DFT results

| Formula | System | Method | r_min(F–Cd), charge state q = +1 [angstrom] | Magnitude of the F displacement from its lattice site for defect charge +1 [angstrom] |
|---|---|---|---|---|
| wurtzite CdSe | substitutional fluorine on the selenium site | HSE | 2.37 | 0.56 |